Relaxed structures from a DFT study of interstitial Au in MgZn7Se8 (F-43m)

They can include metastable forms and reference structures, such as a clean host or a free molecule. Learned potentials proposed many of the starting structures, and made any amorphous part.

A periodic cell (AuMg8Se64Zn56, charge -1), relaxed in r2SCAN:
129
Lattice="-11.4043 0 11.4043 0 11.4043 11.4043 -11.4043 11.4043 0" pbc="T T T"
Mg -5.708 5.704 0.012
Mg -0.263 0.211 0.235
Au -1.725 1.932 1.704
Zn -5.705 8.53 2.847
Zn -8.515 11.371 2.873
Se -4.254 4.216 4.245
Se -7.115 7.09 4.277
Se -9.971 9.941 4.276
Se -12.718 12.827 4.475
Zn -5.677 5.637 5.673
Zn -8.554 8.515 5.687
Zn -2.851 8.534 5.712
Zn -14.24 8.577 5.682
Mg -17.089 11.392 5.702
Mg -5.721 11.365 5.695
Zn -14.221 14.228 5.724
Zn -11.343 11.362 5.77
Zn -8.497 14.251 5.753
Mg -11.397 17.142 5.757
Se -7.115 4.245 7.129
Se -4.286 7.092 7.108
Se -12.811 9.948 7.148
Se -9.94 12.827 7.148
Se -9.937 7.129 7.162
Se -7.174 9.905 7.151
Se -15.637 12.845 7.174
Se -12.856 15.652 7.173
Zn -2.907 11.321 8.443
Zn -14.236 5.711 8.54
Zn -2.854 5.686 8.537
Zn -11.4 8.525 8.55
Zn -5.712 8.509 8.53
Zn -8.568 11.375 8.529
Zn -11.4 14.249 8.542
Zn -5.708 14.255 8.545
Zn -8.558 5.654 8.554
Zn -17.111 8.563 8.564
Zn -20 11.378 8.626
Zn -14.239 11.388 8.559
Zn -17.099 14.222 8.557
Se -7.171 7.128 9.931
Se -9.939 9.918 9.937
Se -4.303 9.93 9.946
Se -12.845 12.849 9.95
Se -7.177 12.819 9.914
Se -15.641 15.628 9.944
Se -12.829 18.499 9.941
Se -9.98 4.233 9.978
Se -12.82 7.127 9.973
Se -15.664 9.968 9.996
Se -18.514 12.81 9.986
Se -9.983 15.676 9.973
Zn -3.06 13.951 11.145
Zn -5.87 11.293 11.31
Zn -11.333 5.763 11.381
Zn -14.24 8.535 11.422
Zn -8.555 8.519 11.394
Zn -17.101 11.388 11.423
Mg -11.394 11.376 11.405
Zn -19.921 14.241 11.409
Zn -14.247 14.241 11.409
Zn -8.566 14.234 11.384
Mg -17.117 17.08 11.394
Zn -11.408 17.11 11.401
Zn -14.289 19.87 11.355
Se -4.622 12.721 12.749
Se -9.929 7.144 12.85
Se -7.172 9.908 12.835
Se -18.521 9.952 12.841
Se -15.669 12.814 12.846
Se -7.194 15.649 12.84
Se -12.821 15.666 12.836
Se -9.951 18.504 12.819
Se -12.841 21.102 12.818
Se -12.667 4.556 12.947
Se -15.645 7.155 12.873
Se -12.845 9.922 12.879
Se -9.938 12.839 12.862
Se -21.213 12.861 12.902
Se -18.556 15.648 12.879
Se -15.676 18.529 12.861
Zn -2.785 11.327 14.075
Zn -5.768 14.244 14.229
Zn -8.552 17.094 14.247
Zn -14.236 5.748 14.295
Zn -11.383 8.532 14.277
Zn -14.248 11.377 14.268
Zn -8.545 11.383 14.259
Zn -17.11 14.241 14.265
Zn -11.392 14.237 14.262
Zn -19.901 17.143 14.272
Zn -14.256 17.102 14.252
Zn -11.378 19.873 14.268
Zn -17.065 19.98 14.261
Zn -22.589 14.327 14.372
Se -15.599 21.39 15.617
Se -12.844 7.185 15.696
Se -15.651 9.921 15.653
Se -9.971 9.97 15.698
Se -12.824 12.807 15.688
Se -7.171 12.838 15.662
Se -18.556 12.853 15.673
Se -9.93 15.624 15.653
Se -15.685 15.673 15.683
Se -12.864 18.531 15.671
Se -18.494 18.572 15.705
Se -21.235 15.733 15.76
Zn -11.401 11.388 17.128
Zn -14.27 14.232 17.099
Zn -8.541 14.222 17.12
Zn -17.089 17.124 17.114
Mg -11.397 17.079 17.108
Zn -19.946 19.968 17.139
Se -12.824 9.925 18.513
Se -15.694 12.848 18.533
Se -9.958 12.808 18.535
Se -12.877 15.64 18.545
Se -15.667 18.556 18.536
Se -18.511 15.711 18.559
Se -21.348 18.614 18.619
Se -18.572 21.371 18.598
Zn -11.403 14.247 19.908
Zn -19.959 17.132 19.976
Zn -22.782 20.024 20.04
Se -12.874 12.763 21.107
Se -15.655 15.657 21.332
Se -18.578 18.596 21.373
Se -21.461 21.479 21.484
Zn -20.01 20.02 22.79

A periodic cell (AuMg4Se32Zn28, charge -1), relaxed in r2SCAN with forces of up to 0.13 eV/Å left:
65
Lattice="0 11.4043 0 -11.4043 0 0 0 0 11.4043" pbc="T T T"
Se -9.752 1.434 1.446
Se -4.527 1.439 1.412
Au -1.432 1.438 1.428
Se -1.445 4.513 1.439
Se -9.929 7.128 1.42
Se -1.42 9.735 1.417
Se -7.136 9.928 1.425
Se -7.163 4.294 1.451
Se -4.293 7.172 1.455
Zn -8.533 5.724 2.845
Zn -2.857 11.39 2.839
Zn -5.789 2.88 2.88
Zn -0.001 2.863 2.882
Zn -2.886 5.791 2.885
Zn -11.377 8.49 2.867
Zn -5.726 8.54 2.855
Zn -8.493 11.379 2.871
Se -9.918 4.246 4.235
Se -4.226 9.931 4.224
Se -7.169 1.46 4.297
Se -4.278 4.279 4.277
Se -7.128 7.131 4.296
Se -1.456 7.172 4.294
Se -9.982 9.986 4.277
Se -1.417 1.439 4.521
Zn -8.551 2.856 5.728
Mg -11.389 5.697 5.69
Zn -5.698 5.688 5.696
Zn -2.854 8.543 5.725
Zn -8.57 8.568 5.69
Mg -5.684 11.395 5.684
Zn -2.879 2.881 5.787
Zn -11.38 11.381 5.785
Se -9.929 1.423 7.138
Se -7.132 4.296 7.132
Se -9.924 7.147 7.148
Se -4.297 7.132 7.125
Se -7.14 9.929 7.138
Se -1.424 9.931 7.135
Se -4.295 1.46 7.167
Se -1.451 4.293 7.163
Zn -11.385 2.865 8.5
Zn -5.728 2.853 8.548
Zn -2.848 5.724 8.531
Zn -11.392 8.527 8.533
Zn -8.526 11.39 8.525
Zn -2.873 11.378 8.493
Zn -8.572 5.684 8.572
Zn -5.691 8.568 8.568
Se -1.444 1.434 9.748
Se -7.14 1.424 9.927
Se -4.236 4.246 9.916
Se -7.148 7.147 9.922
Se -1.42 7.125 9.927
Se -9.911 9.915 9.909
Se -9.985 4.272 9.986
Se -4.279 9.986 9.982
Zn -8.501 2.862 11.389
Zn -2.878 2.86 11.392
Mg -5.69 5.696 11.388
Zn -11.391 5.758 11.393
Zn -8.534 8.527 11.39
Zn -2.866 8.487 11.373
Mg -11.368 11.372 11.368
Zn -5.792 11.38 11.378

A periodic cell (AuMg4Se32Zn28, net moment 1 μB), relaxed in r2SCAN:
65
Lattice="0 11.4043 0 -11.4043 0 0 0 0 11.4043" pbc="T T T"
Zn -5.711 0.01 0.028
Zn -11.4 5.698 0.03
Mg -5.712 5.696 0.034
Se -7.329 4.08 1.241
Se -4.271 1.453 1.417
Se -1.439 4.278 1.425
Se -9.954 7.135 1.417
Se -4.133 7.278 1.359
Se -7.131 9.97 1.423
Se -9.986 1.423 1.473
Se -1.439 9.967 1.481
Zn -5.706 2.903 2.817
Zn -8.502 5.697 2.815
Zn -8.527 0.011 2.853
Zn -2.875 0.014 2.853
Zn -11.401 2.878 2.854
Au -5.765 5.623 2.896
Zn -2.879 5.683 2.872
Zn -11.393 8.53 2.852
Zn -5.724 8.531 2.869
Se -7.144 1.49 4.221
Se -9.92 4.263 4.219
Se -1.467 7.164 4.237
Se -4.242 9.941 4.236
Se -1.391 1.404 4.265
Se -9.997 10.011 4.261
Se -4.091 4.119 4.439
Se -7.276 7.302 4.428
Zn -11.398 0.002 5.7
Mg -5.696 0.019 5.677
Zn -8.553 2.857 5.681
Mg -11.389 5.71 5.678
Zn -5.687 5.709 5.666
Zn -2.836 8.573 5.703
Zn -2.684 2.704 5.87
Zn -8.69 8.709 5.852
Se -9.971 1.437 7.11
Se -7.118 4.287 7.098
Se -4.269 7.137 7.104
Se -1.417 9.99 7.134
Se -4.251 1.43 7.204
Se -1.416 4.273 7.19
Se -9.972 7.156 7.198
Se -7.134 9.985 7.183
Zn -8.558 0.003 8.531
Zn -11.4 2.849 8.539
Zn -8.527 5.694 8.55
Zn -2.879 5.701 8.546
Zn -5.707 8.527 8.544
Zn -5.714 2.878 8.551
Zn -0.026 8.546 8.571
Zn -2.859 11.378 8.576
Se -7.119 1.391 9.936
Se -1.453 1.455 9.927
Se -10.014 4.292 9.939
Se -4.251 4.253 9.947
Se -7.155 7.157 9.948
Se -9.952 9.955 9.923
Se -1.418 7.106 9.972
Se -4.303 9.988 9.972
Zn -8.726 2.681 11.232
Zn -2.742 8.665 11.304
Zn -2.843 2.85 11.378
Zn -8.561 8.566 11.377
Mg -0.01 11.396 11.391

A periodic cell (AuMg4Se32Zn28, charge +1), relaxed in HSE06 with forces of up to 0.16 eV/Å left:
65
Lattice="0 11.4043 0 -11.4043 0 0 0 0 11.4043" pbc="T T T"
Zn 0 5.712 0.013
Zn -8.561 8.543 0.002
Zn -2.866 8.533 0.014
Mg -0.022 11.379 0.011
Zn -2.754 2.814 0.072
Zn -8.671 2.852 0.114
Zn -5.578 11.319 0.084
Se -4.252 1.439 1.443
Se -1.419 4.305 1.441
Se -9.978 7.131 1.426
Se -4.285 7.136 1.43
Se -7.128 9.968 1.424
Se -10.026 1.418 1.509
Se -7.173 4.234 1.45
Se -1.48 9.935 1.458
Zn -5.722 2.843 2.845
Zn -0.044 2.85 2.849
Zn -8.556 5.703 2.845
Zn -2.874 5.717 2.834
Zn -5.712 8.544 2.842
Zn -0.014 8.55 2.846
Zn -8.564 11.389 2.849
Zn -2.862 11.378 2.867
Se -1.408 1.394 4.249
Se -7.178 1.463 4.233
Se -10.011 4.27 4.188
Se -1.486 7.167 4.227
Se -4.263 4.257 4.251
Se -7.122 7.127 4.267
Se -9.978 9.971 4.265
Se -4.285 9.957 4.251
Zn -8.656 2.841 5.593
Zn -2.756 2.881 5.614
Zn -5.582 5.776 5.628
Mg -0.016 5.728 5.665
Zn -8.556 8.554 5.687
Zn -2.868 8.567 5.675
Zn -11.399 11.386 5.686
Mg -5.771 11.396 5.682
Se -7.352 4.534 6.869
Se -4.056 1.312 7.002
Se -9.988 1.419 7.12
Se -1.433 4.254 7.133
Se -10.02 7.216 7.118
Se -4.256 7.152 7.138
Se -1.413 9.954 7.091
Se -7.173 9.943 7.158
Zn -4.868 2.821 8.548
Zn -0.012 2.841 8.538
Zn -2.748 5.776 8.512
Zn -5.723 8.55 8.548
Zn -0.043 8.553 8.546
Zn -8.656 11.29 8.545
Au -7.316 2.901 8.621
Zn -8.673 5.812 8.553
Zn -2.762 11.317 8.576
Se -1.443 1.441 9.943
Se -7.178 7.157 9.93
Se -9.998 4.272 9.969
Se -1.41 7.146 10.002
Se -10.017 9.891 9.972
Se -4.258 9.957 9.956
Se -4.045 4.371 10.063
Se -7.366 1.152 10.253
Mg -5.76 5.693 11.387

A periodic cell (AuMg4Se32Zn28, net moment 1 μB), relaxed in HSE06:
65
Lattice="0 11.4043 0 -11.4043 0 0 0 0 11.4043" pbc="T T T"
Mg -5.741 5.746 0.005
Mg -0.133 0.139 0.129
Se -4.479 1.392 1.368
Se -1.394 4.471 1.389
Se -9.95 7.13 1.417
Se -1.45 9.822 1.445
Se -7.138 9.943 1.418
Se -9.832 1.462 1.472
Se -7.164 4.273 1.454
Se -4.272 7.168 1.46
Au -1.867 1.911 1.867
Zn -8.531 5.731 2.84
Zn -5.724 8.541 2.849
Zn -11.2 2.868 2.949
Zn -5.746 2.859 2.853
Zn -2.864 5.742 2.858
Zn -11.383 8.501 2.861
Zn -2.876 11.225 2.863
Zn -8.507 11.376 2.864
Se -7.167 1.463 4.266
Se -9.894 4.319 4.311
Se -4.257 4.255 4.253
Se -7.117 7.125 4.288
Se -1.465 7.167 4.267
Se -4.291 9.923 4.287
Se -9.953 9.951 4.266
Se -1.373 1.391 4.476
Mg -5.729 0.014 5.726
Zn -8.536 2.846 5.731
Zn -2.856 2.86 5.743
Zn -5.682 5.678 5.677
Mg -0.01 5.746 5.736
Zn -8.542 8.541 5.714
Zn -2.852 8.541 5.719
Zn -11.325 11.321 5.776
Se -9.947 1.423 7.136
Se -7.122 4.295 7.118
Se -4.293 7.126 7.112
Se -1.423 9.944 7.134
Se -4.269 1.463 7.163
Se -1.457 4.273 7.161
Se -9.948 7.19 7.188
Se -7.18 9.953 7.176
Zn -5.733 2.846 8.533
Zn -11.39 2.86 8.509
Zn -8.548 5.712 8.543
Zn -2.846 5.731 8.526
Zn -5.718 8.543 8.538
Zn -2.868 11.378 8.505
Zn -11.391 8.592 8.599
Zn -8.592 11.384 8.588
Se -1.475 1.463 9.829
Se -7.14 1.423 9.943
Se -4.315 4.318 9.891
Se -1.422 7.131 9.944
Se -7.193 7.19 9.942
Se -4.271 9.952 9.949
Se -9.954 4.264 9.95
Se -10.033 10.036 10.028
Zn -2.943 2.878 11.199
Zn -11.333 5.753 11.328
Zn -5.78 11.322 11.322
Zn -8.512 2.86 11.387
Zn -2.866 8.501 11.378
Zn -8.603 8.591 11.386

A periodic cell (AuMg4Se32Zn28, charge -1), relaxed in HSE06:
65
Lattice="0 11.4043 0 -11.4043 0 0 0 0 11.4043" pbc="T T T"
Mg -0.244 0.216 0.237
Se -4.552 1.415 1.33
Se -1.406 4.501 1.411
Se -9.927 7.124 1.423
Se -1.416 9.683 1.405
Se -7.145 9.918 1.425
Se -9.764 1.446 1.482
Se -7.166 4.29 1.453
Se -4.296 7.154 1.463
Au -1.754 1.866 1.761
Zn -2.775 11.255 2.731
Zn -5.763 2.851 2.839
Zn -8.514 5.739 2.848
Zn -2.865 5.745 2.859
Zn -11.364 8.463 2.885
Zn -5.7 8.56 2.858
Zn -8.486 11.36 2.882
Zn -11.192 2.813 2.972
Se -4.228 9.977 4.222
Se -7.162 1.462 4.287
Se -4.263 4.248 4.258
Se -9.883 4.321 4.307
Se -7.106 7.143 4.297
Se -1.468 7.155 4.291
Se -9.967 9.96 4.288
Se -1.333 1.423 4.54
Zn -8.532 2.854 5.736
Mg -11.401 5.741 5.74
Zn -5.678 5.678 5.675
Zn -8.548 8.551 5.717
Zn -2.861 8.562 5.694
Mg -5.705 11.401 5.702
Zn -2.839 2.854 5.756
Zn -11.346 11.354 5.819
Se -7.125 4.31 7.125
Se -4.298 7.143 7.102
Se -1.428 9.921 7.138
Se -9.923 1.432 7.152
Se -4.287 1.463 7.155
Se -1.456 4.291 7.164
Se -9.947 7.199 7.2
Se -7.176 9.961 7.171
Zn -11.391 2.864 8.502
Zn -5.734 2.853 8.531
Zn -2.854 5.736 8.513
Zn -5.721 8.55 8.542
Zn -2.887 11.359 8.48
Zn -8.565 5.707 8.561
Zn -11.385 8.61 8.623
Zn -8.607 11.372 8.601
Se -1.483 1.442 9.755
Se -7.158 1.431 9.917
Se -4.303 4.313 9.888
Se -1.426 7.121 9.921
Se -7.202 7.198 9.943
Se -9.975 4.272 9.972
Se -4.293 9.959 9.962
Se -10.068 10.074 10.064
Zn -2.96 2.805 11.197
Zn -5.83 11.348 11.339
Zn -8.505 2.862 11.389
Mg -5.743 5.738 11.396
Zn -11.372 5.766 11.37
Zn -2.889 8.458 11.355
Zn -8.627 8.607 11.38

A periodic cell (AuMg4Se32Zn28, net moment 1 μB), relaxed in HSE06:
65
Lattice="0 11.4043 0 -11.4043 0 0 0 0 11.4043" pbc="T T T"
Zn -2.829 2.82 0.004
Zn -11.396 5.695 0.038
Zn -8.564 8.533 0.026
Zn -2.861 8.529 0.024
Mg -0.019 11.377 0.019
Zn -8.632 2.825 0.084
Zn -5.603 11.293 0.098
Se -4.257 1.414 1.438
Se -7.175 4.241 1.44
Se -1.442 4.276 1.412
Se -4.287 7.147 1.443
Se -10.005 1.414 1.507
Se -9.961 7.109 1.459
Se -7.128 9.927 1.468
Se -1.47 9.926 1.471
Zn -5.729 2.835 2.819
Zn -0.054 2.844 2.821
Zn -2.866 5.711 2.813
Zn -8.513 5.704 2.891
Zn -5.733 8.492 2.903
Zn -0.007 8.534 2.858
Zn -8.565 11.37 2.862
Zn -2.865 11.37 2.869
Se -1.38 1.365 4.24
Se -7.186 1.461 4.235
Se -4.227 4.215 4.201
Se -10.03 4.261 4.178
Se -1.491 7.161 4.237
Se -9.962 9.936 4.283
Se -4.293 9.953 4.251
Se -7.055 7.04 4.355
Zn -8.712 2.797 5.598
Zn -2.773 2.799 5.621
Mg -5.733 0.027 5.705
Mg -0.023 5.713 5.686
Zn -8.513 8.505 5.686
Zn -2.867 8.586 5.684
Zn -11.399 11.352 5.697
Zn -5.469 5.563 5.832
Se -7.455 4.488 6.906
Se -10.015 1.388 7.133
Se -4.146 1.391 7.083
Se -1.462 4.249 7.147
Se -10.026 7.22 7.133
Se -7.174 9.955 7.149
Se -1.443 9.981 7.121
Se -4.229 7.197 7.179
Zn -4.753 3.672 7.725
Zn -0.02 2.853 8.542
Zn -0.055 8.573 8.549
Au -7.054 2.803 8.582
Zn -8.71 5.799 8.597
Zn -2.778 5.777 8.597
Zn -5.729 8.581 8.557
Zn -8.64 11.303 8.562
Zn -2.829 11.394 8.574
Se -7.186 7.163 9.931
Se -1.438 1.441 9.954
Se -10.011 4.259 10.005
Se -4.147 4.312 10.007
Se -1.382 7.154 10.028
Se -10.009 9.886 9.982
Se -4.254 9.958 9.977
Se -7.336 1.127 10.259
Mg -5.734 5.694 11.371

A periodic cell (AuMg4Se32Zn28, charge +1), relaxed in DD-RSH-CAM:
65
Lattice="0 11.4043 0 -11.4043 0 0 0 0 11.4043" pbc="T T T"
Zn -11.397 5.716 0.016
Zn -8.558 8.546 0.003
Zn -2.865 8.528 0.015
Mg -0.027 11.379 0.01
Zn -8.667 2.844 0.117
Zn -2.758 2.823 0.072
Zn -5.567 11.313 0.091
Se -4.248 1.443 1.446
Se -7.17 4.237 1.444
Se -1.409 4.305 1.442
Se -9.971 7.133 1.431
Se -4.295 7.134 1.429
Se -7.13 9.969 1.426
Se -10.032 1.41 1.503
Se -1.48 9.938 1.453
Zn -5.721 2.846 2.845
Zn -8.553 5.705 2.845
Zn -2.871 5.718 2.827
Zn -5.716 8.544 2.843
Zn -0.013 8.55 2.844
Zn -8.561 11.39 2.847
Zn -0.041 2.849 2.85
Zn -2.861 11.377 2.867
Se -7.176 1.461 4.238
Se -10.016 4.279 4.192
Se -4.257 4.257 4.247
Se -1.485 7.163 4.228
Se -1.403 1.39 4.251
Se -7.126 7.128 4.267
Se -9.972 9.964 4.26
Se -4.291 9.957 4.251
Zn -8.652 2.852 5.593
Zn -2.758 2.875 5.615
Zn -5.57 5.786 5.619
Mg -0.021 5.727 5.664
Zn -8.554 8.552 5.688
Zn -2.866 8.569 5.674
Zn -11.391 11.383 5.683
Mg -5.771 11.393 5.68
Se -7.33 4.543 6.86
Se -4.076 1.313 7.004
Se -9.984 1.419 7.119
Se -1.435 4.256 7.132
Se -10.025 7.208 7.11
Se -4.25 7.152 7.142
Se -1.407 9.954 7.088
Se -7.169 9.948 7.157
Zn -0.009 2.844 8.541
Zn -8.668 5.814 8.543
Zn -2.752 5.776 8.518
Zn -5.721 8.55 8.548
Zn -0.041 8.552 8.547
Zn -4.907 2.819 8.553
Au -7.358 2.89 8.608
Zn -8.653 11.29 8.553
Zn -2.764 11.318 8.568
Se -1.446 1.441 9.946
Se -7.175 7.153 9.932
Se -9.994 4.274 9.974
Se -1.404 7.145 10.003
Se -10.021 9.895 9.981
Se -4.254 9.953 9.955
Se -4.07 4.372 10.064
Se -7.346 1.143 10.262
Mg -5.765 5.698 11.39

A periodic cell (AuMg4Se32Zn28, net moment 1 μB), relaxed in DD-RSH-CAM:
65
Lattice="0 11.4043 0 -11.4043 0 0 0 0 11.4043" pbc="T T T"
Mg -5.745 5.751 0.005
Mg -0.133 0.139 0.129
Se -4.466 1.39 1.368
Se -7.156 4.279 1.447
Se -1.392 4.457 1.388
Se -9.95 7.128 1.417
Se -1.448 9.83 1.443
Se -7.137 9.942 1.418
Se -9.841 1.46 1.47
Se -4.278 7.16 1.454
Au -1.848 1.888 1.848
Zn -5.744 2.856 2.85
Zn -8.529 5.731 2.84
Zn -5.724 8.54 2.849
Zn -2.861 5.74 2.855
Zn -11.384 8.501 2.861
Zn -2.884 11.221 2.872
Zn -8.506 11.378 2.863
Zn -11.201 2.879 2.952
Se -4.254 4.251 4.25
Se -7.16 1.457 4.272
Se -9.898 4.333 4.325
Se -7.116 7.124 4.29
Se -1.459 7.159 4.273
Se -9.953 9.95 4.264
Se -4.307 9.926 4.302
Se -1.373 1.388 4.463
Mg -5.733 0.017 5.73
Zn -8.535 2.847 5.73
Zn -2.853 2.857 5.74
Zn -5.679 5.675 5.674
Mg -0.01 5.751 5.74
Zn -8.541 8.542 5.714
Zn -2.853 8.54 5.719
Zn -11.327 11.322 5.772
Se -9.948 1.422 7.134
Se -7.121 4.296 7.118
Se -4.295 7.125 7.111
Se -1.423 9.943 7.134
Se -4.275 1.457 7.156
Se -1.451 4.279 7.152
Se -9.954 7.187 7.185
Se -7.176 9.96 7.172
Zn -5.733 2.847 8.532
Zn -11.391 2.86 8.507
Zn -8.548 5.712 8.543
Zn -2.846 5.731 8.524
Zn -5.718 8.543 8.537
Zn -2.868 11.379 8.504
Zn -11.39 8.595 8.601
Zn -8.594 11.384 8.589
Se -1.474 1.462 9.838
Se -7.139 1.422 9.943
Se -4.329 4.333 9.895
Se -1.421 7.128 9.944
Se -7.19 7.187 9.949
Se -4.269 9.951 9.949
Se -9.954 4.261 9.95
Se -10.044 10.047 10.039
Zn -2.947 2.889 11.2
Zn -11.334 5.751 11.328
Zn -5.777 11.324 11.323
Zn -8.511 2.86 11.388
Zn -2.865 8.5 11.379
Zn -8.606 8.594 11.385

A periodic cell (AuMg4Se32Zn28, charge -1), relaxed in DD-RSH-CAM:
65
Lattice="0 11.4043 0 -11.4043 0 0 0 0 11.4043" pbc="T T T"
Mg -0.243 0.214 0.236
Se -4.542 1.411 1.333
Se -7.158 4.296 1.447
Se -1.405 4.492 1.409
Se -9.925 7.122 1.423
Se -1.414 9.686 1.404
Se -7.145 9.916 1.426
Se -9.77 1.444 1.479
Se -4.303 7.146 1.457
Au -1.739 1.847 1.746
Zn -2.779 11.256 2.737
Zn -5.761 2.849 2.839
Zn -8.512 5.738 2.85
Zn -2.863 5.744 2.858
Zn -11.364 8.461 2.886
Zn -5.699 8.56 2.86
Zn -8.485 11.361 2.882
Zn -11.199 2.823 2.968
Se -4.24 9.983 4.235
Se -7.155 1.456 4.293
Se -4.261 4.245 4.256
Se -9.89 4.332 4.318
Se -7.104 7.143 4.299
Se -1.462 7.146 4.298
Se -9.968 9.96 4.287
Se -1.337 1.417 4.53
Mg -5.708 -0.001 5.705
Zn -8.531 2.856 5.735
Mg -11.401 5.745 5.744
Zn -5.676 5.676 5.673
Zn -8.547 8.551 5.717
Zn -2.862 8.562 5.693
Zn -2.838 2.851 5.753
Zn -11.346 11.352 5.818
Se -4.294 1.457 7.148
Se -7.124 4.312 7.125
Se -4.3 7.142 7.101
Se -1.429 9.918 7.138
Se -9.922 1.432 7.15
Se -1.45 4.296 7.154
Se -9.953 7.196 7.197
Se -7.171 9.967 7.167
Zn -11.391 2.864 8.499
Zn -5.732 2.855 8.53
Zn -2.856 5.734 8.51
Zn -5.721 8.55 8.541
Zn -2.887 11.359 8.479
Zn -8.565 5.707 8.561
Zn -11.383 8.613 8.626
Zn -8.609 11.37 8.602
Se -1.48 1.44 9.76
Se -7.156 1.431 9.915
Se -4.314 4.325 9.895
Se -1.426 7.119 9.918
Se -7.2 7.195 9.949
Se -9.975 4.27 9.973
Se -4.293 9.959 9.963
Se -10.078 10.087 10.075
Zn -2.957 2.815 11.204
Zn -5.83 11.347 11.338
Zn -8.502 2.862 11.389
Mg -5.747 5.742 11.395
Zn -11.372 5.768 11.369
Zn -2.89 8.456 11.355
Zn -8.63 8.61 11.378

A periodic cell (AuMg4Se32Zn28, net moment 1 μB), relaxed in DD-RSH-CAM with forces of up to 0.13 eV/Å left:
65
Lattice="0 11.4043 0 -11.4043 0 0 0 0 11.4043" pbc="T T T"
Zn -2.833 2.818 0.001
Zn -11.392 5.694 0.04
Zn -8.561 8.534 0.025
Zn -2.861 8.529 0.025
Mg -0.018 11.377 0.018
Zn -8.63 2.82 0.086
Zn -5.599 11.292 0.099
Se -4.256 1.416 1.44
Se -7.17 4.249 1.43
Se -1.445 4.276 1.41
Se -4.296 7.143 1.438
Se -10.012 1.406 1.505
Se -9.957 7.11 1.462
Se -7.127 9.925 1.47
Se -1.464 9.933 1.465
Zn -5.733 2.835 2.815
Zn -0.054 2.846 2.82
Zn -2.867 5.715 2.81
Zn -8.51 5.704 2.892
Zn -5.734 8.49 2.904
Zn -0.008 8.535 2.858
Zn -8.561 11.37 2.862
Zn -2.866 11.37 2.869
Se -1.377 1.361 4.24
Se -7.179 1.456 4.243
Se -4.227 4.211 4.194
Se -10.035 4.268 4.184
Se -1.487 7.155 4.243
Se -9.959 9.933 4.282
Se -4.302 9.958 4.254
Se -7.053 7.036 4.359
Zn -8.707 2.8 5.6
Zn -2.776 2.793 5.619
Mg -5.733 0.025 5.702
Mg -0.024 5.712 5.687
Zn -8.509 8.504 5.686
Zn -2.869 8.589 5.682
Zn -11.394 11.35 5.698
Zn -5.465 5.579 5.816
Se -7.439 4.489 6.905
Se -10.011 1.388 7.137
Se -4.167 1.386 7.085
Se -1.464 4.255 7.142
Se -10.031 7.214 7.126
Se -7.169 9.965 7.142
Se -1.446 9.984 7.121
Se -4.229 7.204 7.183
Zn -4.758 3.674 7.723
Zn -0.021 2.854 8.541
Zn -0.055 8.574 8.547
Au -7.065 2.8 8.585
Zn -8.706 5.798 8.594
Zn -2.782 5.779 8.603
Zn -5.732 8.584 8.557
Zn -8.638 11.301 8.567
Zn -2.833 11.396 8.575
Se -7.178 7.155 9.935
Se -1.431 1.435 9.96
Se -10.006 4.255 10.005
Se -4.168 4.31 10.011
Se -1.378 7.154 10.032
Se -10.015 9.889 9.99
Se -4.253 9.955 9.975
Se -7.328 1.124 10.261
Mg -5.734 5.697 11.372

A periodic cell (AuMg4Se32Zn28, charge +1), relaxed in DD-RSH-CAM:
65
Lattice="0 11.4043 0 -11.4043 0 0 0 0 11.4043" pbc="T T T"
Mg -0.063 0.014 0.004
Se -1.628 4.544 1.159
Se -9.773 1.34 1.33
Se -4.292 1.43 1.428
Se -7.137 4.272 1.446
Se -9.959 7.157 1.445
Se -4.314 7.212 1.423
Se -7.111 9.962 1.397
Se -1.467 9.96 1.465
Au -1.656 2.796 2.812
Zn -8.461 5.79 2.827
Zn -10.609 2.851 2.883
Zn -5.711 2.863 2.858
Zn -2.95 5.811 2.851
Zn -5.744 8.554 2.853
Zn -0.019 8.56 2.856
Zn -8.46 11.332 2.879
Zn -2.965 11.287 2.858
Se -1.474 7.167 4.241
Se -7.148 1.458 4.261
Se -4.282 4.284 4.283
Se -7.106 7.153 4.312
Se -4.33 9.901 4.292
Se -9.95 9.959 4.259
Se -9.778 4.4 4.389
Se -1.643 1.143 4.559
Zn -5.689 5.722 5.723
Mg -0.069 5.724 5.713
Zn -8.563 8.537 5.729
Zn -2.859 8.557 5.716
Mg -5.729 11.394 5.727
Zn -8.466 2.836 5.789
Zn -2.951 2.851 5.817
Zn -11.269 11.313 5.794
Se -4.27 7.144 7.142
Se -9.993 7.154 7.15
Se -1.428 9.978 7.138
Se -9.956 1.449 7.153
Se -4.319 1.423 7.211
Se -1.467 4.247 7.158
Se -7.109 4.316 7.152
Se -7.182 9.951 7.168
Zn -8.569 5.73 8.537
Zn -5.743 2.857 8.555
Zn -0.019 2.856 8.556
Zn -2.852 5.716 8.555
Zn -5.715 8.56 8.556
Zn -0.014 8.562 8.563
Zn -8.567 11.39 8.578
Zn -2.856 11.401 8.561
Se -4.323 4.294 9.898
Se -7.187 7.176 9.943
Se -7.106 1.401 9.961
Se -1.473 1.472 9.953
Se -9.952 4.263 9.954
Se -1.423 7.137 9.979
Se -9.997 9.976 9.972
Se -4.269 9.973 9.973
Zn -8.454 2.886 11.331
Zn -2.966 2.861 11.293
Zn -11.272 5.786 11.32
Mg -5.723 5.741 11.379
Zn -8.573 8.577 11.388
Zn -2.851 8.559 11.402
Zn -5.695 11.388 11.391
